Calculated properties

crystal	space group	system	functional	d_max from Lu to its first coordination shell [Å]	dilatation ΔV/V [%]
Lu2OS2	P21/c	at 2.5 GPa	r2SCAN	2.232	-2.356